{"formula": "amorphous Al2O3", "case": "reaction Al-O + CH3OH → Al-OCH3 + H-O of one molecule with one Al-O bond, at one 1.73 Å bond picked for a low transition state, with the attacked Al bonded to 4 O, and the leaving O to 3 Al at angles of 127° and 134° to the bond, before the molecule comes", "xc": "r²SCAN+rVV10", "remark": "a learned potential made the glass", "q_Bader(attacked Al) [e]": 2.49, "Bader charge on the leaving O atom [e]": -1.66}
{"formula": "a-Zr₂Al₂O₇", "case": "reaction Al-O + HF → Al-F + H-O of one molecule with one Al-O bond, at one 1.74 Å bond picked for a low transition state, with the attacked Al bonded to 4 O, and the leaving O to 2 Al and 1 Zr at angles of 115° and 129° to the bond, in the product", "xc": "r²SCAN+rVV10", "remark": "a learned potential made the glass; other bonds change too; the molecule splits at another bond first; the attacked bond doesn't fully break", "q_Bader(attacked Al) [e]": 2.51, "Bader charge on the leaving O atom [e]": -1.49, "AIM charge on the fluorine atom from the reactant molecule [e]": -0.87, "net atomic charge of the transferred H from Bader analysis [e]": 0.65}
{"formula": "a-AlN", "case": "reaction Al-N + H2 → Al-H + H-N of one molecule with one Al-N bond, at one 2.09 Å bond picked for a low transition state, with the attacked Al bonded to 4 N, and the leaving N to 4 Al at angles of 107°, 107° and 130° to the bond, in the product", "xc": "r²SCAN+rVV10", "remark": "a learned potential made the glass; other bonds change too; the molecule falls apart with no barrier", "q_Bader(attacked Al) [e]": 2.36, "Bader charge on the leaving N atom [e]": -2.06, "Bader charge on the attacking H atom of the molecule [e]": -0.74, "net atomic charge of the transferred H from Bader analysis [e]": 0.38}